With PBEsol+D3, we obtain for ordered Mg0.5Zn0.5Se [P3m1] (+2% biaxial strain in the (0001) plane) an electron effective mass m* of 0.13 m0.
With DFT (PBEsol), we obtain for HfNbTiN3 [I4mm] a ρ_0λ along c of 22.09 10⁻¹⁶ Ω m².
With optB88-vdW, we obtain for YPt2Sn [Fm-3m] a DOS within ~0.2 eV of E_F of 0.511 states/eV per atom and a mean Fermi speed of 7.560 10⁵ m/s.
Calculations on cubic mercury telluride [F-43m] (at 8 GPa) with PBEsol0 yield a theoretical electronic band gap of 0.99 eV. As measured, HgTe (zincblende, F-43m) at ambient pressure has a band gap of 0.0 eV (298 K, zero-gap, direct).